DFT results

With WC, we obtain for the MoCr₄ (101) surface in I4/m (d_slab = 10.6 Å) (remark: doubtful: it includes the strain energy of another functional's geometry) an E_surf of 3.57 J/m2.
Calculations on Rb₂KCoH₆ in Fm3̄m with DSH yield a theoretical largest spacing between adjacent energy levels near the Fermi level of 7.111 eV and a theoretical ε(lowest unoccupied) − ε(highest occupied) of 7.111 eV.